1. CaC6 (R-3m), (10-10) facet, 5.0 Å slab: v2-sregTM (remark: doubtful) density of states within about 0.2 eV of the Fermi level 0.262 states/eV per atom
2. HfZrPd4In2 (P-6m2), (11-20) facet, 11.2 Å slab: DFT (r2SCAN) density of states within about 0.2 eV of the Fermi level 0.671 states/eV per atom